Computed values

[ωB97M-V/SMD//B3LYP-D4] splitting of the silicon model compound Si(OH)F2-SiH3 at the Si-Si bond by the OH⁻ anion in water, 3 additional explicit H₂O, etchant at 1 mol L⁻¹, associative reaction path (remark: this method missed its lab check): complexation free energy at 25 °C (reactant complex minus separated reactants) = -32.0 kJ mol⁻¹, ΔG‡(TS1) relative to separated reactants (Si–O formation + 2 H transfers, 25 °C) = 18.6 kJ mol⁻¹, Gibbs free energy change for forming the intermediate adduct from the separated reactants at 25 °C = -51.9 kJ mol⁻¹, Gibbs free energy of TS2 (Si–Si cleavage and H transfer) relative to the separated reactants at 25 °C = -2.5 kJ mol⁻¹, Gibbs energy ΔG of the post-reactive complex relative to the reactants at infinite separation (25 °C) = -167.2 kJ mol⁻¹
[LC-ωPBE-D3(BJ)/SMD//B3LYP-D4] aqueous-phase scission of the silicon–germanium bond in Si(OH)3-GeH3 (a molecular model for SiGe) by HF, 3 additional explicit H₂O, etchant at 1 mol L⁻¹, associative reaction path (remark: this method missed its lab check): complexation free energy at 25 °C (reactant complex minus separated reactants) = 20.4 kJ mol⁻¹, ΔG‡(TS1) relative to separated reactants (Si–F formation + 2 H transfers, 25 °C) = 54.7 kJ mol⁻¹, Gibbs free energy of the first intermediate (adduct) relative to the separated reactants at 25 °C = 41.4 kJ mol⁻¹, ΔG‡(TS2) with respect to the separated reactants for Si–Ge bond scission at 25 °C = 73.0 kJ mol⁻¹, Gibbs free energy of the second intermediate (bond cleaved, new group on the central atom) relative to the separated reactants at 25 °C = 51.4 kJ mol⁻¹, Gibbs energy ΔG of the post-reactive complex relative to the reactants at infinite separation (25 °C) = -84.0 kJ mol⁻¹
[PBE0-D3(BJ)/SMD//B3LYP-D4] attack of HCl in water that splits the Al–N bond of [Al(OH)3–NH2]⁻ (an anionic cluster modeling AlN in an alkaline environment), 3 more waters included explicitly, 1 mol dm⁻³ etchant with its components already associated, metal first takes up the new ligand (remark: this method missed its lab check; includes the metal's uptake of water; the metal may hold too few waters): complexation free energy at 25 °C (reactant complex minus separated reactants) = -110.8 kJ mol⁻¹, Gibbs free energy of the first transition state (Al-Cl bond formation) relative to the separated reactants at 25 °C = -97.8 kJ mol⁻¹, G(intermediate) − G(separated reactants) at 25 °C (bond intact, new non-aqua ligand on the metal) = -104.1 kJ mol⁻¹, ΔG‡(TS2) with respect to the separated reactants for Al–N bond scission at 25 °C = -65.5 kJ mol⁻¹, Gibbs energy ΔG of the post-reactive complex relative to the reactants at infinite separation (25 °C) = -89.1 kJ mol⁻¹
[ωB97M-V/C-PCM//B3LYP-D4] the aqueous cleavage of the Zr-O bond of Zr(OH)3-OSi(OH)3 (a cluster model of a silicate of Zr) by HF2⁻, 3 further explicit waters, etchant at 1 mol/L, a path on which the metal first binds the new group (remark: this method missed its lab check; includes the metal's uptake of water; the metal may hold too few waters; forms with a further bridge, which can be much lower, were left out): complexation free energy at 25 °C (reactant complex minus separated reactants) = -65.1 kJ mol⁻¹, Gibbs free energy of the first transition state (Zr-F bond formation) relative to the separated reactants at 25 °C = -35.4 kJ mol⁻¹, G_rel of the 1st intermediate (intact bond, new metal-bound group other than H2O, T = 25 °C, referenced to separated reactants) = -112.4 kJ mol⁻¹, Gibbs free energy change ΔG on going from the separated reactants to the second TS (Zr–F bond formation) at 25 °C = -56.6 kJ mol⁻¹, second-intermediate free energy referenced to the free reactants (bond not yet broken, entering group other than water bonded to the metal, 25 °C) = -140.4 kJ mol⁻¹, free energy of the third transition state (2 hydrogen transfers) relative to the isolated reactants at 25 °C = -98.4 kJ mol⁻¹
[ωB97M-V/SMD//B3LYP-D4] Zr–O bond scission in Zr(OH)2F-OZr(OH)3, a molecular model of ZrO2, via acidic hydrolysis with H3O⁺ in water, 3 extra explicit H2O, [etchant] = 1 M, hydrolysis pathway (remark: this method missed its lab check; includes the metal's uptake of water; the metal may hold too few waters; forms with a further bridge, which can be much lower, were left out): complexation free energy at 25 °C (reactant complex minus separated reactants) = -118.0 kJ mol⁻¹, activation free energy ΔG‡ for breaking the Zr-O bond at 25 °C (referenced to infinitely separated reactants) = -57.0 kJ mol⁻¹, Gibbs energy ΔG of the post-reactive complex relative to the reactants at infinite separation (25 °C) = -81.2 kJ mol⁻¹
[ωB97M-V/SMD//B3LYP-D4] aqueous Si–O hydrolysis (cluster: Si(OSiH3)2F-OSiH3, model for: SiO2, reagent: H2O, assisting species: HF), 3 additional explicit H₂O, etchant at 1 mol L⁻¹, associative reaction path (remark: this method missed its lab check): complexation free energy at 25 °C (reactant complex minus separated reactants) = 27.2 kJ mol⁻¹, Gibbs free energy of the first transition state (Si-O bond formation) relative to the separated reactants at 25 °C = 55.1 kJ mol⁻¹, Gibbs free energy change for forming the intermediate adduct from the separated reactants at 25 °C = 46.9 kJ mol⁻¹, ΔG(TS2, Si–O cleavage + 3 H transfers) vs. separated reactants at 25 °C = 69.8 kJ mol⁻¹, Gibbs energy ΔG of the post-reactive complex relative to the reactants at infinite separation (25 °C) = 38.5 kJ mol⁻¹
[LC-ωPBE-D3(BJ)/SMD//B3LYP-D4] aqueous-phase attack of the OH⁻ ion that cleaves the Si–N bond of SiH(OH)2-NHSiH3 (a cluster representing silicon nitride), 3 additional explicit H₂O, etchant at 1 mol L⁻¹, associative reaction path (remark: this method missed its lab check): complexation free energy at 25 °C (reactant complex minus separated reactants) = 0.0 kJ mol⁻¹, ΔG‡(TS1) relative to separated reactants (Si–O formation + 2 H transfers, 25 °C) = 45.6 kJ mol⁻¹, Gibbs free energy of the first intermediate (adduct) relative to the separated reactants at 25 °C = 20.6 kJ mol⁻¹, TS2 free energy referenced to the free reactants (H-transfer step, T = 25 °C) = 45.4 kJ mol⁻¹, Gibbs energy ΔG of the 2nd intermediate (addition complex) relative to the infinitely separated reactants at 25 °C = 39.0 kJ mol⁻¹, Gibbs energy ΔG of the post-reactive complex relative to the reactants at infinite separation (25 °C) = -32.5 kJ mol⁻¹
[DLPNO-CCSD(T)/CBS//B3LYP-D4 plus ωB97M-V/SMD solvation] the aqueous cleavage of the Si-Sn bond of SiH2(OH)-SnH3 (a cluster model of SiGeSn) by HF, 3 further explicit waters, etchant at 1 mol/L, associative path (remark: this method missed its lab check): complexation free energy at 25 °C (reactant complex minus separated reactants) = 25.1 kJ mol⁻¹, Gibbs free energy of the first intermediate (adduct) relative to the separated reactants at 25 °C = 71.0 kJ mol⁻¹, Gibbs energy ΔG of the 2nd intermediate (addition complex) relative to the infinitely separated reactants at 25 °C = 13.0 kJ mol⁻¹, ΔG(TS3, Si–Sn cleavage + H transfer) vs. separated reactants at 25 °C = 47.0 kJ mol⁻¹, ΔG(isolated reactants → IM3) at 25 °C (bond broken and new group on the center in IM3) = 24.6 kJ mol⁻¹, relative Gibbs energy of TS4 (hydrogen transfer, 25 °C, separated reactants taken as zero) = 31.4 kJ mol⁻¹
[ωB97M-V/C-PCM//B3LYP-D4] SiH(GeH3)2-H + HF (Si-H cleavage in water, SiGe cluster model), 3 additional explicit H₂O, etchant at 1 mol L⁻¹, associative reaction path (remark: this method missed its lab check): complexation free energy at 25 °C (reactant complex minus separated reactants) = 45.6 kJ mol⁻¹, Gibbs free energy change for forming the intermediate adduct from the separated reactants at 25 °C = 92.2 kJ mol⁻¹, relative Gibbs energy of TS2 (Si-H cleavage and H transfer, 25 °C, separated reactants = 0) = 99.4 kJ mol⁻¹, Gibbs energy ΔG of the post-reactive complex relative to the reactants at infinite separation (25 °C) = -31.9 kJ mol⁻¹
[LC-ωPBE-D3(BJ)/SMD//B3LYP-D4] aqueous cleavage of the Si-H bond of Si(SiH3)3-H (a cluster model of silicon) by HF with H3O⁺, adduct-free direct pathway, 1 M etchant as a preformed complex, 3 added explicit waters (remark: this method missed its lab check): complexation free energy at 25 °C (reactant complex minus separated reactants) = 31.5 kJ mol⁻¹, ΔG‡ vs. separated reactants (Si–F formation, Si–H cleavage, 3 H transfers, 25 °C) = 117.4 kJ mol⁻¹, Gibbs energy ΔG of the post-reactive complex relative to the reactants at infinite separation (25 °C) = -12.3 kJ mol⁻¹
[r²SCAN-D4/SMD//B3LYP-D4] aqueous oxidation of the Si-C bond of Si(OSiH3)3-CH3 (a cluster model of a low-k organosilicate) by H2O2 with F⁻, 1 mol dm⁻³ preassociated etchant, 3 further water molecules treated explicitly, oxidation in more than one elementary step (remark: this method missed its lab check): complexation free energy at 25 °C (reactant complex minus separated reactants) = 26.6 kJ mol⁻¹, ΔG‡(TS1) vs. separated reactants (Si–O formation + H transfer, 25 °C) = 74.2 kJ mol⁻¹, Gibbs free energy change for forming the intermediate adduct from the separated reactants at 25 °C = 69.4 kJ mol⁻¹, Gibbs energy of the second transition state relative to the separated reactants (C-O forms, Si-C breaks, O-O breaks and H transfer, 25 °C) = 102.5 kJ/mol, Gibbs energy ΔG of the post-reactive complex relative to the reactants at infinite separation (25 °C) = -310.6 kJ mol⁻¹
[PBE0-D3(BJ)/SMD//B3LYP-D4] aqueous oxidation of the Si-H bond of Si(OSiH3)(SiH3)(OH)-H (a cluster model of silicon with oxygen) by HO2⁻, extra explicit H2O: 3, etchant: 1 mol/L, reaction type: multistep oxidation (remark: this method missed its lab check): complexation free energy at 25 °C (reactant complex minus separated reactants) = -19.3 kJ mol⁻¹, Gibbs free energy of the first transition state (Si-O bond formation) relative to the separated reactants at 25 °C = 24.0 kJ mol⁻¹, Gibbs free energy change for forming the intermediate adduct from the separated reactants at 25 °C = -0.2 kJ mol⁻¹, ΔG(isolated reactants → TS2) at 25 °C (H-O forms while Si-H and O-O break in TS2) = 27.3 kJ mol⁻¹, Gibbs energy ΔG of the post-reactive complex relative to the reactants at infinite separation (25 °C) = -460.2 kJ mol⁻¹
[ωB97M-V/SMD//B3LYP-D4] the aqueous cleavage of the Ti-N bond of Ti(OH)3-NHTi(OH)3 (a cluster model of the oxidised surface of a nitride of Ti) by H2PO4⁻, 3 further explicit waters, etchant at 1 mol/L, a path on which the metal first binds the new group (remark: this method missed its lab check; includes the metal's uptake of water; the metal may hold too few waters; forms with a further bridge, which can be much lower, were left out): complexation free energy at 25 °C (reactant complex minus separated reactants) = -3.0 kJ mol⁻¹, Gibbs free energy of the first transition state (Ti-O bond formation) relative to the separated reactants at 25 °C = -2.8 kJ mol⁻¹, G(intermediate) − G(separated reactants) at 25 °C (bond intact, new non-aqua ligand on the metal) = -56.0 kJ mol⁻¹, ΔG‡(TS2) with respect to the separated reactants for Ti–N bond scission at 25 °C = -22.0 kJ mol⁻¹, Gibbs energy ΔG of the post-reactive complex relative to the reactants at infinite separation (25 °C) = -79.4 kJ mol⁻¹
[ωB97M-V/C-PCM//B3LYP-D4] aqueous-phase attack of the OH⁻ ion that cleaves the Si–N bond of Si(NHSiH3)2(OH)-NHSiH3 (a cluster representing silicon nitride), 3 additional explicit H₂O, etchant at 1 mol L⁻¹, associative reaction path (remark: this method missed its lab check): complexation free energy at 25 °C (reactant complex minus separated reactants) = -11.5 kJ mol⁻¹, Gibbs free energy of the first transition state (Si-O bond formation) relative to the separated reactants at 25 °C = 43.2 kJ mol⁻¹, Gibbs free energy of the first intermediate (adduct) relative to the separated reactants at 25 °C = 17.8 kJ mol⁻¹, TS2 free energy referenced to the free reactants (H-transfer step, T = 25 °C) = 48.0 kJ mol⁻¹, Gibbs energy ΔG of the 2nd intermediate (addition complex) relative to the infinitely separated reactants at 25 °C = 47.8 kJ mol⁻¹, Gibbs energy ΔG of the post-reactive complex relative to the reactants at infinite separation (25 °C) = -35.4 kJ mol⁻¹
[PBE0-D3(BJ)/SMD//B3LYP-D4] the aqueous cleavage of the Si-N bond of Si(NH2)3-N(SiH3)2 (a cluster model of silicon nitride) by OH⁻, 3 further explicit waters, etchant at 1 mol/L, associative path (remark: this method missed its lab check): complexation free energy at 25 °C (reactant complex minus separated reactants) = 28.5 kJ mol⁻¹, Gibbs free energy of the first transition state (Si-O bond formation) relative to the separated reactants at 25 °C = 64.4 kJ mol⁻¹, Gibbs free energy change for forming the intermediate adduct from the separated reactants at 25 °C = 40.4 kJ mol⁻¹, ΔG‡(TS2) with respect to the separated reactants for Si–N bond scission at 25 °C = 57.3 kJ mol⁻¹, Gibbs energy ΔG of the post-reactive complex relative to the reactants at infinite separation (25 °C) = -20.3 kJ mol⁻¹
[LC-ωPBE-D3(BJ)/SMD//B3LYP-D4] aqueous cleavage of the Si-O bond of Si(OH)F2-OSiH3 (a cluster model of SiO2) by water (helped by NH4⁺), 3 additional explicit H₂O, etchant at 1 mol L⁻¹, associative reaction path (remark: this method missed its lab check): complexation free energy at 25 °C (reactant complex minus separated reactants) = 18.9 kJ mol⁻¹, Gibbs free energy of the first transition state (Si-O bond formation) relative to the separated reactants at 25 °C = 41.6 kJ mol⁻¹, Gibbs free energy of the first intermediate (adduct) relative to the separated reactants at 25 °C = 28.7 kJ mol⁻¹, Gibbs energy ΔG of the 2nd intermediate (addition complex) relative to the infinitely separated reactants at 25 °C = 33.8 kJ mol⁻¹, ΔG(INT3, adduct) vs. separated reactants at 25 °C = 49.1 kJ mol⁻¹, Gibbs energy ΔG of the post-reactive complex relative to the reactants at infinite separation (25 °C) = 26.9 kJ mol⁻¹
[ωB97M-V/SMD//B3LYP-D4] aqueous cleavage of the Ga-N bond of [Ga(OH)3-NH2]⁻ (a cluster model of GaN in an alkali) by HF with H3O⁺, 3 more waters included explicitly, 1 mol dm⁻³ etchant with its components already associated, metal first takes up the new ligand (remark: this method missed its lab check; includes the metal's uptake of water; the metal may hold too few waters): complexation free energy at 25 °C (reactant complex minus separated reactants) = -118.9 kJ mol⁻¹, Gibbs free energy of the first transition state (Ga-F bond formation) relative to the separated reactants at 25 °C = -108.6 kJ mol⁻¹, G(intermediate) − G(separated reactants) at 25 °C (bond intact, new non-aqua ligand on the metal) = -140.0 kJ mol⁻¹, ΔG‡(TS2) with respect to the separated reactants for Ga–N bond scission at 25 °C = -105.0 kJ mol⁻¹, Gibbs energy ΔG of the post-reactive complex relative to the reactants at infinite separation (25 °C) = -143.2 kJ mol⁻¹
[LC-ωPBE-D3(BJ)/SMD//B3LYP-D4] aqueous cleavage of the Ta-N bond of TaO(OH)2-NHTaO(OH)2 (a cluster model of the oxidised surface of a nitride of Ta) by HO2⁻ (keeping its O-O bond), with 3 extra explicit water molecules and 1 M etchant, route where the new group first attaches to the metal (remark: this method missed its lab check; includes the metal's uptake of water; the metal may hold too few waters; forms with a further bridge, which can be much lower, were left out): complexation free energy at 25 °C (reactant complex minus separated reactants) = -165.3 kJ mol⁻¹, ΔG‡(TS1) vs. separated reactants (Ta–O formation + H transfer, 25 °C) = -111.1 kJ mol⁻¹, G(intermediate) − G(separated reactants) at 25 °C (bond intact, new non-aqua ligand on the metal) = -177.7 kJ mol⁻¹, ΔG‡(TS2) with respect to the separated reactants for Ta–N bond scission at 25 °C = -125.3 kJ mol⁻¹, Gibbs energy ΔG of the post-reactive complex relative to the reactants at infinite separation (25 °C) = -177.6 kJ mol⁻¹
[ωB97M-V/C-PCM//B3LYP-D4] aqueous cleavage of the Si-C bond of Si(OH)3-CH2Cl (a cluster model of a low-k film, as made or after a plasma) by OH⁻, 3 additional explicit H₂O, etchant at 1 mol L⁻¹, associative reaction path (remark: this method missed its lab check): complexation free energy at 25 °C (reactant complex minus separated reactants) = -20.2 kJ mol⁻¹, ΔG‡(TS1) vs. separated reactants (Si–O formation + H transfer, 25 °C) = 36.8 kJ mol⁻¹, Gibbs free energy change for forming the intermediate adduct from the separated reactants at 25 °C = 5.3 kJ mol⁻¹, Gibbs free energy of TS2 (Si–C bond cleavage with H transfer) relative to the separated reactants at 25 °C = 66.3 kJ mol⁻¹, Gibbs energy ΔG of the post-reactive complex relative to the reactants at infinite separation (25 °C) = -110.8 kJ mol⁻¹
[ωB97M-V/SMD//B3LYP-D4] Si–O bond cleavage in Si(OH)3-OSi(OH)3 (SiO2 cluster model) by HF with acetic acid in aqueous solution, 3 additional explicit water molecules, 1 M preassociated etchant, associative pathway (remark: this method missed its lab check): complexation free energy at 25 °C (reactant complex minus separated reactants) = 8.4 kJ mol⁻¹, Gibbs free energy of the first transition state (Si-F bond formation) relative to the separated reactants at 25 °C = 48.8 kJ mol⁻¹, Gibbs free energy of the first intermediate (adduct) relative to the separated reactants at 25 °C = 26.6 kJ mol⁻¹, TS2 free energy referenced to the free reactants (H-transfer step, T = 25 °C) = 31.2 kJ mol⁻¹, Gibbs energy ΔG of the 2nd intermediate (addition complex) relative to the infinitely separated reactants at 25 °C = 27.4 kJ mol⁻¹, Gibbs free energy of TS3 (Si-O bond cleavage) relative to the separated reactants at 25 °C = 37.0 kJ mol⁻¹
[ωB97M-V/SMD//B3LYP-D4] B-O bond cleavage in [BF3-OH]⁻ by HF in aqueous solution, 3 additional explicit water molecules, 1 M etchant, direct pathway without adduct formation (remark: this method missed its lab check): complexation free energy at 25 °C (reactant complex minus separated reactants) = 14.9 kJ mol⁻¹, ΔG(separated reactants → TS, 25 °C) for concerted B–F formation and B–O cleavage = 106.6 kJ mol⁻¹, Gibbs energy ΔG of the post-reactive complex relative to the reactants at infinite separation (25 °C) = -7.0 kJ mol⁻¹
[ωB97M-V/SMD//B3LYP-D4] combined attack of HF(aq) and H3O⁺(aq) that cleaves the Si–N bond in silicon nitride modeled as the cluster Si(NH2)(OH)2-NH2, 3 additional explicit water molecules, 1 M preassociated etchant, associative pathway (remark: this method missed its lab check): complexation free energy at 25 °C (reactant complex minus separated reactants) = -20.7 kJ mol⁻¹, Gibbs free energy of the first transition state (Si-O bond formation) relative to the separated reactants at 25 °C = -11.3 kJ mol⁻¹, Gibbs free energy of the first intermediate (adduct) relative to the separated reactants at 25 °C = -37.4 kJ mol⁻¹, Gibbs energy ΔG at 25 °C of transition state 2 (2 hydrogen transfers) referenced to infinitely separated reactants = -26.9 kJ mol⁻¹, Gibbs energy ΔG of the 2nd intermediate (addition complex) relative to the infinitely separated reactants at 25 °C = -89.2 kJ mol⁻¹, ΔG‡(TS3) relative to separated reactants (Si–F formation + 3 H transfers, 25 °C) = -47.0 kJ mol⁻¹
[ωB97M-V/C-PCM//B3LYP-D4] attack of HF(aq) that breaks the Si–N bond of Si(OH)3-N(SiH3)2 (a cluster representing silicon nitride), 3 additional explicit H₂O, etchant at 1 mol L⁻¹, associative reaction path (remark: this method missed its lab check): complexation free energy at 25 °C (reactant complex minus separated reactants) = 19.8 kJ mol⁻¹, ΔG‡(TS1) relative to separated reactants (Si–F formation + 2 H transfers, 25 °C) = 76.0 kJ mol⁻¹, Gibbs free energy of the first intermediate (adduct) relative to the separated reactants at 25 °C = 46.6 kJ mol⁻¹, TS2 free energy referenced to the free reactants (H-transfer step, T = 25 °C) = 67.1 kJ mol⁻¹, Gibbs energy ΔG of the 2nd intermediate (addition complex) relative to the infinitely separated reactants at 25 °C = 15.4 kJ mol⁻¹, Gibbs free energy of TS3 (Si-N bond cleavage) relative to the separated reactants at 25 °C = 17.1 kJ mol⁻¹
[PBE0-D3(BJ)/SMD//B3LYP-D4] hydrolytic cleavage of the P–F bond of [PH(O)2–F]⁻ by aqueous acid (H3O⁺), 3 additional explicit H₂O, etchant at 1 mol L⁻¹, associative reaction path (remark: this method missed its lab check; probably too high, as the hydronium must stay beside the bond): complexation free energy at 25 °C (reactant complex minus separated reactants) = -1.3 kJ mol⁻¹, ΔG‡(TS1) vs. separated reactants (P–O formation + H transfer, 25 °C) = 83.7 kJ mol⁻¹, Gibbs free energy of the first intermediate (adduct) relative to the separated reactants at 25 °C = 84.4 kJ mol⁻¹, Gibbs energy ΔG of the 2nd intermediate (addition complex) relative to the infinitely separated reactants at 25 °C = 52.8 kJ mol⁻¹, G(TS3) − G(separated reactants) at 25 °C for P–F bond breaking with 2 H transfers = 70.1 kJ mol⁻¹, Gibbs energy ΔG of the post-reactive complex relative to the reactants at infinite separation (25 °C) = -13.1 kJ mol⁻¹
[ωB97M-V/C-PCM//B3LYP-D4] the aqueous cleavage of the Si-H bond of Si(AsH2)(SiH3)(OH)-H (a cluster model of silicon with arsenic) by water, 3 further explicit waters, in pure water, associative path (remark: this method missed its lab check): complexation free energy at 25 °C (reactant complex minus separated reactants) = 17.2 kJ mol⁻¹, ΔG‡(TS1) relative to separated reactants (Si–O formation + 2 H transfers, 25 °C) = 105.9 kJ mol⁻¹, Gibbs free energy change for forming the intermediate adduct from the separated reactants at 25 °C = 101.9 kJ mol⁻¹, relative Gibbs energy of TS2 (Si-H cleavage and H transfer, 25 °C, separated reactants = 0) = 107.4 kJ mol⁻¹, Gibbs energy ΔG of the post-reactive complex relative to the reactants at infinite separation (25 °C) = -68.2 kJ mol⁻¹
[PBE0-D3(BJ)/SMD//B3LYP-D4] HCl-mediated splitting of the Sn–O bond in the Sn(OH)3-OSi(OH)3 cluster model of tin silicate in aqueous media, 3 more waters included explicitly, 1 mol dm⁻³ etchant with its components already associated, metal first takes up the new ligand (remark: this method missed its lab check; includes the metal's uptake of water; the metal may hold too few waters; forms with a further bridge, which can be much lower, were left out): complexation free energy at 25 °C (reactant complex minus separated reactants) = -56.3 kJ mol⁻¹, Gibbs free energy of the first transition state (Sn-Cl bond formation) relative to the separated reactants at 25 °C = -25.7 kJ mol⁻¹, G_rel of the 1st intermediate (intact bond, new metal-bound group other than H2O, T = 25 °C, referenced to separated reactants) = -76.9 kJ mol⁻¹, Gibbs energy ΔG at 25 °C of transition state 2 (2 hydrogen transfers) referenced to infinitely separated reactants = -46.5 kJ mol⁻¹, second-intermediate free energy referenced to the free reactants (bond not yet broken, entering group other than water bonded to the metal, 25 °C) = -48.3 kJ mol⁻¹, Gibbs free energy of TS3 (Sn-O bond cleavage) relative to the separated reactants at 25 °C = -33.2 kJ mol⁻¹
[r²SCAN-D4/SMD//B3LYP-D4] wet-etch step in which aqueous HF2⁻ breaks the Ge-H bond of SiGe (modeled as the cluster Ge(SiH3)2F-H), 3 additional explicit water molecules, 1 M etchant, direct pathway without adduct formation (remark: this method missed its lab check): complexation free energy at 25 °C (reactant complex minus separated reactants) = 13.2 kJ mol⁻¹, Gibbs energy of the transition state relative to the separated reactants (2 Ge-F bonds form, Ge-H breaks and H transfer, 25 °C) = 103.2 kJ/mol, Gibbs energy ΔG of the post-reactive complex relative to the reactants at infinite separation (25 °C) = -12.5 kJ mol⁻¹
[ωB97M-V/C-PCM//B3LYP-D4] HF2⁻ attack on a Si(OH)F2-OSiH3 cluster representing SiO2 with Si–O bond rupture in aqueous medium, 6 additional explicit H₂O, etchant at 1 mol L⁻¹, associative reaction path (remark: this method missed its lab check): complexation free energy at 25 °C (reactant complex minus separated reactants) = 18.5 kJ mol⁻¹, Gibbs free energy of the first transition state (Si-F bond formation) relative to the separated reactants at 25 °C = 25.1 kJ mol⁻¹, Gibbs free energy of the first intermediate (adduct) relative to the separated reactants at 25 °C = -0.6 kJ mol⁻¹, relative Gibbs energy of TS2 (Si-F formation and H transfer, 25 °C, separated reactants = 0) = 35.0 kJ mol⁻¹, Gibbs energy ΔG of the 2nd intermediate (addition complex) relative to the infinitely separated reactants at 25 °C = 9.0 kJ mol⁻¹, ΔG(INT3, adduct) vs. separated reactants at 25 °C = -1.2 kJ mol⁻¹
[ωB97M-V/C-PCM//B3LYP-D4] hydrolysis of the Si-Si bond in Si(OH)3-SiH3 (a cluster model of silicon) in aqueous solution, associative reaction in pure water with 4 more waters included explicitly (remark: this method missed its lab check): complexation free energy at 25 °C (reactant complex minus separated reactants) = 11.9 kJ mol⁻¹, Gibbs free energy change for forming the intermediate adduct from the separated reactants at 25 °C = 54.7 kJ mol⁻¹, relative Gibbs energy of TS2 at 25 °C (Si-Si bond cleavage and 2 H transfers, separated reactants = 0) = 98.0 kJ mol⁻¹, Gibbs energy ΔG of the post-reactive complex relative to the reactants at infinite separation (25 °C) = -97.9 kJ mol⁻¹
[ωB97M-V/C-PCM//B3LYP-D4] aqueous-phase reaction of OH⁻ with the hydrogen-terminated Si10 cage that cleaves the SiH2-Si bond at an edge site representing the (100) surface, 3 additional explicit H₂O, etchant at 1 mol L⁻¹, associative reaction path (remark: this method missed its lab check): complexation free energy at 25 °C (reactant complex minus separated reactants) = 38.4 kJ mol⁻¹, Gibbs free energy of the first transition state (Si-O bond formation) relative to the separated reactants at 25 °C = 45.2 kJ mol⁻¹, Gibbs free energy of the first intermediate (adduct) relative to the separated reactants at 25 °C = 15.2 kJ mol⁻¹, Gibbs free energy ΔG at 25 °C of the second transition state, in which the Si–Si bond breaks, referenced to infinitely separated reactants = 42.6 kJ mol⁻¹, Gibbs free energy of the second intermediate (bond cleaved, new group on the central atom) relative to the separated reactants at 25 °C = 9.6 kJ mol⁻¹, Gibbs free energy of TS3 (H transfer) relative to the separated reactants at 25 °C = 25.8 kJ mol⁻¹
[r²SCAN-D4/SMD//B3LYP-D4] Ge–O bond-breaking reaction between the F⁻ ion and GeH3-OH under aqueous conditions, 3 additional explicit H₂O, etchant at 1 mol L⁻¹, associative reaction path (remark: this method missed its lab check): complexation free energy at 25 °C (reactant complex minus separated reactants) = 22.4 kJ mol⁻¹, Gibbs free energy change for forming the intermediate adduct from the separated reactants at 25 °C = 36.3 kJ mol⁻¹, Gibbs energy ΔG of the post-reactive complex relative to the reactants at infinite separation (25 °C) = 36.6 kJ mol⁻¹
[ωB97M-V/C-PCM//B3LYP-D4] the aqueous cleavage of the Si-Ge bond of SiH2F-GeH3 (a cluster model of SiGe) by water, 3 further explicit waters, in pure water, associative path (remark: this method missed its lab check): complexation free energy at 25 °C (reactant complex minus separated reactants) = 21.7 kJ mol⁻¹, Gibbs free energy of the first intermediate (adduct) relative to the separated reactants at 25 °C = 78.3 kJ mol⁻¹, ΔG‡(TS2) with respect to the separated reactants for Si–Ge bond scission at 25 °C = 79.3 kJ mol⁻¹, Gibbs free energy of the second intermediate (bond cleaved, new group on the central atom) relative to the separated reactants at 25 °C = 65.7 kJ mol⁻¹, free energy of the third transition state (2 hydrogen transfers) relative to the isolated reactants at 25 °C = 65.3 kJ mol⁻¹, Gibbs energy ΔG of the post-reactive complex relative to the reactants at infinite separation (25 °C) = -76.9 kJ mol⁻¹